DFT results

DFT-LDA run on Au3NbV3 (P6mm) (remark: not the ground state; doubtful: it includes the strain energy of another functional's geometry) finished: energy of mixing from Nb4Au3 and V4Au3 in the P6/mmm structure = 48.67 meV/atom